Computed values

Formula; Symmetry; System; Theory; Remark; Result
B2 AlRu (1 1 0) surface; No. 221; 6.3 Å film; GGA-PBEsol; -; work function 4.80 eV
MoS2; -; antimony replacing sulfur (SbS) in a sheet, 7.14% Sb; GGA-PBEsol; doubtful; work function 5.42 eV
In2CS (11-20) surface; No. 160; 7.7 Å film; MACE-MPA-0 (machine-learned potential); -; surface energy 0.57 J/m2
ordered LuAl0.25Ga0.75O3; No. 146; -; PBE+D3(BJ); doubtful: it includes the strain energy of another functional's geometry; energy of mixing from LuAlO3 and LuGaO3 in the R32 structure -0.243 meV/atom
InSc2Y2N5; No. 12; -; GGA-PBEsol; -; "lattice constant a 10.99 Å; lattice constant b 3.318 Å; lattice constant c 8.052 Å"
PtZrGe2; No. 31; -; GGA-PBE; -; "lattice constant a 4.111 Å; lattice constant b 6.286 Å; lattice constant c 5.614 Å; density 9.882 g/cm³; mean distance to the nearest neighbour 2.613 Å; shortest distance between two atoms 2.554 Å"
ordered Sc0.6Al0.4N (1 1 0) surface; No. 139; 6.5 Å film; GGA-PBEsol; -; surface energy 1.17 J/m2
GaAg2Li; No. 225; -; GGA-PBEsol; -; volume 15.3 Å³/atom
GeSc2SeTe3 (0 1 0) surface; No. 44; 8.7 Å film; DFT-LDA; -; ionization energy 4.72 eV
ordered Ga0.5Al0.5; No. 6; zinc replacing aluminum (ZnAl) (next to 8 Al and 4 Ga), 1 in 16; GGA-PBEsol; doubtful; substitution energy 0.14 eV
PtS2; No. 164; freestanding sheet, 2 layers; PBE+D3(BJ); -; cleavage energy 0.61 J/m2
Si3C; R3m; (11-20) surface, 4.9 Å film; GGA-PBEsol; -; work function 5.10 eV
AlGaO3; No. 8; lead replacing aluminum (PbAl) (4-fold site), 16.7% Pb; GGA-PBEsol; -; "lattice constant a 12.22 Å; lattice constant b 3.043 Å; lattice constant c 5.840 Å; mean distance from the doped site to its 4 nearest neighbours 2.148 Å; change in volume per atom 5.307 %"
ordered Ge0.75Si0.25O2; No. 5; -; PBEsol+D3(BJ); -; "calculated widest gap near the Fermi level 3.326 eV; calculated gap between filled and empty levels 3.326 eV"
ordered In0.5Ga0.25Al0.25N; No. 8; neutral aluminum vacancy defect (VAl), 32-atom cell, from the pure elements; PET-OMat-S (machine-learned potential); doubtful: the cell isn't fully relaxed; formation energy 8.38 eV
NaH; Fm-3m; (001) surface, 16.8 Å film; GGA-PBEsol; -; "distance between the film's outermost nuclei 14.41 Å; shortest distance between two atoms 2.384 Å"
ordered Ta0.2Nb0.8N; No. 187; neutral tantalum vacancy defect (VTa), 40-atom cell; r²SCAN; -; density of states within about 0.4 eV of the Fermi level 0.186 states/eV per atom
AlCuNi; No. 156; -; r²SCAN; -; density of states within about 0.2 eV of the Fermi level 0.425 states/eV per atom
BiMnSbTe4; No. 160; freestanding sheet, 1 layer; GGA-PBE; -; net magnetic moment 0.71 μB/atom
Cd2SrAs2 (0001) surface; No. 164; 7.3 Å film; revTPSS; -; electron affinity 3.61 eV
Mn2Na14O9; No. 147; hydrogen replacing oxygen (HO) (site 3 of 3), 1 in 9; GGA-PBEsol; doubtful: the moment doesn't fit the electron count, so bands are partly filled on this k-mesh; "net spin moment of the cell 9.886 μB; largest spin moment on one atom 4.103 μB"
Al2NP; P3m1; -; GGA-PBE; -; formation energy -0.68 eV/atom
Ti2ScLuO7; No. 5; vanadium replacing titanium, 25% V; PBE+U; -; "net spin moment of the cell 1 μB; largest spin moment on one atom 0.909 μB"
GaCuBaP2; No. 119; -; PET-OMAD-S (machine-learned potential); -; elastic constant C44 21.35 GPa